DFT results

formula  space group  system  method  result
SiTe2  I-42d  -  GGA-PBEsol  volume 32.4 Å³/atom
HgGa4P4Te  R3m, rhombohedral  (0001)-plane biaxial strain: -3.6%  r²SCAN  density of states within about 0.2 eV of the Fermi level 0.138 states/eV per atom; energy relative to the unstrained cell 29.93 meV/atom; mean in-plane stress, positive in tension -5.956 GPa
La2AsTe  P4/mmm  -  r²SCAN  density 6.239 g/cm³; mean distance to the nearest neighbour 3.171 Å; lattice constant a 4.490 Å; lattice constant c 6.342 Å; mean distance from the Te site to its 6 nearest neighbours 3.173 Å
WIr2In  P4/mmm, tetragonal  -  r²SCAN  resistivity times mean free path, ρλ (in the basal plane) 9.205 10⁻¹⁶ Ω m²; resistivity times mean free path, ρλ (along c) 9.193 10⁻¹⁶ Ω m²
Sc3TiAu4  P4/mmm, tetragonal  in the unit cell of Sc3TiIr4  WC  density of states within about 0.2 eV of the Fermi level 0.897 states/eV per atom
ordered Hf0.5Ti1.5Ge  Fmm2, orthorhombic  -  r²SCAN  volume 17.0 Å³/atom
Ta4AuC2S  P-6m2  -  HSE  calculated band gap 0.00 eV
InGaPAs  R3m  -1.5% biaxial strain in the (0001) plane  rev-vdW-DF2  energy relative to the unstrained cell 4.689 meV/atom; mean in-plane stress, positive in tension -2.049 GPa
V3Zn6AlGa2  C2/m, monoclinic  -  r2SCAN+SOC  density of states within about 0.4 eV of the Fermi level 0.328 states/eV per atom; energy of mixing from VZn2Ga and VZn2Al in the P4/mmm structure 0.781 meV/atom
LaInGe  C2/m, monoclinic  -  GGA-PBEsol  formation energy -0.63 eV/atom
SrCa3Te2S2  Cmmm  -  vdW-DF-cx  volume 28.3 Å³/atom
YSc2AlN4  R-3m, rhombohedral  -  revM11  calculated band gap 6.77 eV